| Formula | Symmetry | System | Functional | Remark | Result |
|---|---|---|---|---|---|
| Ga2Hf5C3 | R-3m, no. 166 | at 12 GPa | TASK | - | average DOS within approximately ±0.2 eV of the Fermi level 0.197 states/eV per atom |
| WTaSe2Te2 | P-6m2, no. 187 | - | LDA | - | average DOS within approximately ±0.2 eV of the Fermi level 0.748 states/eV per atom |
| Co3VSi4 | R3, no. 146 | - | LDA | - | average DOS within approximately ±0.2 eV of the Fermi level 0.893 states/eV per atom |
| MnYSi | P4/nmm, no. 129 | - | mBEEF | - | average DOS within approximately ±0.2 eV of the Fermi level 0.462 states/eV per atom; spin polarization around the Fermi energy -70.93 %; maximum local spin moment 2.553 μB |
| GaRu3NbTi | Amm2, no. 38 | - | r2SCAN+D3(BJ)-ATM | - | average DOS within approximately ±0.2 eV of the Fermi level 0.169 states/eV per atom |
| Mn2MoO6 | P-31m, no. 162 | - | PBEsol+SOC | doubtful | average DOS within approximately ±0.2 eV of the Fermi level 0.497 states/eV per atom; maximum local spin moment 2.243 μB; largest absolute orbital contribution to an atom's magnetic moment 0.062 μB |
| Ni3Ca2P4 | P-4m2, no. 115 | - | HSE06 | - | average DOS within approximately ±0.2 eV of the Fermi level 0.326 states/eV per atom |
| LaSrSi4 | I-4m2, no. 119 | - | LDA | - | average DOS within approximately ±0.2 eV of the Fermi level 0.374 states/eV per atom |